First-principles data

beta-Ga$_2$O$_3$, Ag$_{\mathrm{Ga}}$ defect, q = -2, 6-fold coordinated Ga site, host Ga–O bond lengths 1.94–2.07 Å by DFT (r2SCAN) → q$_{Bader}$(Ga) for one atom 3.1 Å from the defect center (lower of 2 distinct values at this distance) 1.90 e, mean Bader charge on the 2 Ga atoms in the higher-valued of 2 groups at 3.1 Å from the defect centre 2.00 e, ⟨q$_{Bader}$⟩ over 2 Ga atoms at 3.3 Å from the defect centre 2.00 e, QTAIM charge of a single O atom 3.4 Å away from the defect centre -1.30 e
α-cristobalite SiO2(101) with 4.9 Cl per nm², Ga atom (in C2H6Ga; bonded to 2 C, and to Cl of the surface) of reacted GaMe3 (split into C2H6ClGa (with Cl from the slab, with no bond to the surface) and CH3 (on Si)), coverage 0.61 per nm² by r2SCAN on r2SCAN+rVV10 geometries (remark: other products may be lower) → ground-state Bader charge of Ga 1.33 e, Ga Bader charge (core-hole state, incl. hole charge) 1.60 e, increase in the adsorbate's Bader electron population with the core hole (an overestimate of the charge transfer) 0.28
diamond-cubic Ge (Fd-3m), Ga on Ge's site next to Sb on Ge's site, at the measured lattice, charge 0, atom: Ga with 3 Ge at 2.41 Å and 1 Sb at 2.61 Å, part of the defect by DFT (r2SCAN) → ground-state Bader charge of Ga 0.33 e
wurtzite GaN (P63mc), P on N's site next to interstitial Li, charge +1 by DFT (r2SCAN) → ⟨q$_{Bader}$⟩ over 2 Ga atoms at 1.9 Å from the defect centre 1.40 e, ⟨q$_{Bader}$⟩ over 2 N atoms at 2.4 Å from the defect centre -1.65 e, QTAIM charge of a single Ga atom 2.6 Å away from the defect centre 1.59 e, ⟨q$_{Bader}$⟩ over 2 N atoms at 2.7 Å from the defect centre -1.61 e, QTAIM charge of a single Ga atom 2.9 Å away from the defect centre 1.58 e, QTAIM charge of a single Ga atom 3.0 Å away from the defect centre 1.45 e